compound & space group & system & theory & remark & magnetic moment [μB per atom] & observed \\
\hline
rhombohedral Ca$_{2}$OsBiO$_{6}$ & R$\bar{3}$ & - & TASK & - & 0.30 & - \\
hexagonal Fe$_{6}$BSi$_{2}$ & P$\bar{6}$2m & biaxial ε$_{∥}$ = +1.5%, (0001) plane & PBEsol & - & 1.33 & - \\
orthorhombic CoRh & Pnma & using the CoNi cell parameters & PBEsol & - & 0.61 & - \\
hexagonal VAu$_{2}$ & P6/mmm & using the NbAu$_{2}$ cell parameters & optB86b-vdW & doubtful: a missing or small moment may come from starting with too little spin, or none & 0.00 & - \\
rhombohedral MnB$_{2}$GeO$_{6}$ & R$\bar{3}$ & spins antiparallel between neighbouring (0001) planes & r2SCAN & - & 0.00 & - \\
ReFe2Si & Fm-3m & - & OFR2 & - & 0.68 & - \\
MgTi3Fe4 & R-3m & - & PBEsol & - & 0.15 & - \\
Rh4Pt6Ni2CuAu3 & P1 & - & HSE06 & doubtful & 0.59 & - \\
tetragonal Cr$_{2}$FeGaN & P4/mmm & - & HSE06 & - & 1.59 & - \\
hexagonal Ni$_{3}$Co & P6$_{3}$/mmc & (0001)-plane biaxial strain: +2.4%, cell clamped out of plane & MS-B86bl & doubtful: the cells may be in different spin or electronic states, so their differences needn't come from the stated change & 1.01 & unstrained Co0.25Ni0.75 (alloy, fcc, Fm-3m): saturation moment per atom = 0.876 μB (298 K) \\
cubic VPd$_{3}$ & Pm$\bar{3}$m & (001)-plane biaxial strain: +1%, cell clamped out of plane & r2SCAN & - & 0.35 & - \\
monoclinic Na$_{3}$CrH$_{6}$ & C2/m & biaxial ε$_{∥}$ = -0.5%, (001) plane & PBEsol & - & 0.30 & - \\
orthorhombic Mo$_{10}$Fe$_{4}$Al & Amm2 & - & PBE & - & 0.21 & - \\
orthorhombic PtFeGe$_{2}$O$_{6}$ & Cmmm & - & r2SCAN & - & 0.00 & - \\
rhombohedral Mg$_{2}$RuFeO$_{6}$ & R3 & R3-ordered, unlike-pair fraction 77% & r2SCAN & doubtful & 0.50 & - \\
cubic VNi$_{7}$ & Fm$\bar{3}$m & biaxial ε$_{∥}$ = +1%, (001) plane & r2SCAN & doubtful & 0.30 & - \\
MgCdCoAs2O8 & P1 & +0.8% biaxial strain in the (001) plane & r2SCANh & - & 0.23 & - \\
NpCl3 & P63/m & +0.5% uniaxial strain along [0001] & PBEsol & - & 1.00 & - \\
TbCo4Au & F-43m & - & PBEsol+SOC & - & 1.90 & - \\
monoclinic TiVS$_{3}$Se & Pm & - & r2SCAN+rVV10 & - & 0.18 & - \\
Cd2In3MnS8 & R-3m & - & MGGAC & - & 0.29 & - \\
TiVPtSe6 & Cm & - & r2SCAN+D3(BJ) & - & 0.12 & - \\
BaPbMnO4 & Fmm2 & on the lattice of BaCaMnO4 & HSE06 & - & 0.00 & - \\
tetragonal Pt$_{3}$Ni & P4/mmm & ε_[001] = +1.6%, uniaxial & vdW-DF-C09 & - & 0.32 & - \\